CoCuLi₂O₄ in #74 was studied in r2SCAN+U, where its enthalpy of formation equals -1.5 eV/atom. Within r²SCAN, Be₂ScTc in #225 is found to have a volume of 13 Å³/atom. Ba3N2O2(OH)4 in P-1 was studied in HSE06+D3, where its net spin moment equals 0.0 μB per atom. tetragonal perovskite caesium lead chloride in #127 was studied in r2SCAN+rVV10, where its enthalpy of formation equals -1.8 eV/atom.